First-principles data

CaCuW2O8 (P-1), neutral Va_O (site 3 of 4), 36-atom supercell, referenced to the pure elements by DFT-r2SCAN => E_f 3.8 eV
Sn2Ge3S2Se3 (Cm), neutral Va_S (5-fold site), 50-atom supercell, referenced to the pure elements by DFT-PBEsol (remark: doubtful) => E_f 1.9 eV